First-principles data

Crystal & Symmetry & Case & Method & Remark & Result \\
\hline
Ag2ZnGeTe4 (001) surface & I-4 & outermost layer a half layer of AgZn, subsurface 2 Te & r²SCAN+rVV10 & - & average surface formation energy 0.62 J/m2; half the trace of the mean surface stress tensor (tensile positive) 0.2 N/m \\
ThNF & R-3m & interstitial H, in the growth that favours it most & r²SCAN with HSE06 band edges & further charges may be stable & formation energy with the Fermi level at midgap 1.29 eV \\